First-principles data

According to a calculation of the electrons' pair interaction (RPA screening on LDA's bands, with Morel-Anderson retardation), V3Ni [Pm-3n] has a μ* (ħω_ph = 25 meV) of 0.12.